Computed values

Within DFT (LDA), a (111) superlattice of perovskite SrZrO3 and BaZrO3 (1 and 1 cation planes in turn, stress-free, space group Pmn21, pseudocubic axes a ≤ b ≤ c) (remark: the same calculation in PBEsol on the r2SCAN+rVV10 structure missed its lab check) is found to have an electronic contribution to the permittivity along a of 4.79, an ε$_{∞}$ along b of 4.82 and an ε$_{∞}$ (E ∥ c) of 4.82. Interstitial potassium in rock salt PbSe was studied in hybrid DFT (HSE06) (remark: the guest may have taken a host atom's site), where its d$_{NN}$(K–Se) at q = +1 equals 3.06 Å. Within r2SCAN ΔSCF on r2SCAN+rVV10 geometries, a surface Hf atom (bonded to 6 O, and to O of the adsorbate; 1.8 Å below the adsorbate-free surface's top heavy atom) beside the adsorbed product of the step O-SiH2(NEt2)* + H2O → O-SiH2(OH)* + HNEt2 (earlier: SiH2(NEt2)2 binds at O-H and loses NEt2 as HNEt2) on hydroxylated m-HfO$_{2}$($\bar{1}$11) slab with 2.3 singly coordinated and 2.3 bridge-bonded OH groups per nm² of surface (surface coverage 0.76 nm⁻²) (remark: its lab check passed, but had no case like this; its calibration, in a metal, may not carry over; the product may have lower forms; less sure for a transition metal in a compound) is found to have a Hf 4f7/2 BE (vs. E$_{vac}$ of the adsorbate-free surface, one-point calibration to experiment) of 21.48 eV. Within r2SCAN+rVV10//rev-vdW-DF2, SiH$_{3}$ adsorbed on silicon-terminated PtSi(011) (lattice axes b < a < c) with a precoverage of 17.7 Pt per nm² (supercell area of 1.58 nm²) (remark: the same calculation in rev-vdW-DF2 missed its lab check on clean surfaces; a bond is so stretched that an adsorbate may be little more than its pieces) is found to have a formation energy with SiH$_{4}$(g) and H$_{2}$(g) as reference states of -1.92 eV and a ΔE$_{ads}$ relative to the clean surface (positive = weaker adsorption) of -0.87 eV. Within r2SCAN+rVV10 on rev-vdW-DF2 geometries, an ordered monolayer of the thiol C4H10S (R-SH → RS* + H*, R = butyl, H* on a surface anion) on bare tetragonal SrTiO3(001), TiO2-ended (Γ = 3.3 molecules nm⁻², 1/cell) (remark: this kind of calculation missed its lab check; such changes were mostly too negative) is found to have a change in work function after coating, taken as the vacuum-level step with band bending neglected of 0.42 eV. Within r2SCAN+rVV10, the polar Pca2₁ phase of Hf$_{0.5}$Zr$_{0.5}$O$_{2}$ with 6.25 cat.% Sr and 12.5 cat.% Ta (no applied stress, one SQS realization with cell contents Hf$_{13}$Zr$_{13}$Ta$_{4}$Sr$_{2}$O$_{64}$) is found to have a mass per unit volume of 8.304 g/cc and an effective polar-mode frequency of 284 cm-1. Within PBEsol ΔSCF on r2SCAN+rVV10 geometries, an I atom (bonded to 4 Ta of the surface; one of 2 alike) of reacted SiH2I2 (split into SiH (on Ta), H (on Ta) and 2 × I (on Ta)) on bare Ta(110) (coverage 0.81 per nm²) (remark: its lab check passed, but had no case like this; other products may be lower) is found to have a binding energy of the I 3d5/2 photoemission line (zero at the Fermi level, calibrated using one measured line) of 620.44 eV. Zn$_{2}$SnO$_{4}$ (P$_{4122}$) doped with Al on 3.12% of the Zn sites (7.7×10²⁰ cm⁻³) (uncharged dopants in a regular array, each next to 6 oxygen atoms, r2SCAN lattice as before doping, SOC ignored) was studied in TASK on r2SCAN geometries (remark: not checked against measurements), where its E$_{F}$ − E$_{C}$ equals 0.882 eV. SiH$_{2}$Cl$_{2}$ on unpassivated InAs(110) (molecular adsorbate, areal density 0.64 nm⁻²) was studied in HSE06-D3//r2SCAN+rVV10 (remark: the same calculation in r2SCAN+rVV10 missed its lab check; at best metastable, as a reacted form is lower in r2SCAN+rVV10), where its adsorption energy, negative when adsorption is favourable equals -0.69 eV. H adatom on Co/Si-terminated CoSi(100) pre-dosed with CO at 3.4 nm⁻² (supercell area of 1.17 nm²) was studied in rev-vdW-DF2 (remark: this method missed its lab check on clean surfaces), where its formation energy relative to H$_{2}$(g) equals -0.22 eV and its ΔE$_{ads}$ relative to the clean surface (positive = weaker adsorption) equals 0.01 eV. The oxygen vacancy complexed with the zirconium vacancy in ordered Hf$_{0.5}$Zr$_{0.5}$O$_{2}$ (space group Pc) (on the O sublattice with 1 Hf and 2 Zr neighbours, average bond length 2.11 Å, total magnetization 0 μB for q = 0 and 1 μB for q = -1) was studied in HISS (remark: one charge is never the lowest (negative U); the carrier changes its orbital on the way; one vibration describes it poorly; from an extrapolated curve; such barriers missed their lab check, and real ones can be far lower), where its classical activation energy for electron capture at charge 0, from the CC diagram equals 0.00 eV and its non-radiative electron-capture barrier by Marcus theory, starting from charge state 0 equals 0.01 eV. Within r2SCAN+rVV10, the band of the rock of NH2 bonded to Si (4 modes per cell) at the reacting site after the step N-H* + SiMe3(NMe2) → N-SiMe3* + HNMe2 on amorphous Si3N4 with 4.3 NH2 and 4.3 NH per nm² (1.2 nm² cell) (remark: not checked against measurements; one small patch, and a learned potential made the glass; the product may have lower forms) is found to have an integrated IR absorption intensity per cell, polarised along the surface normal of 2.3 km/mol.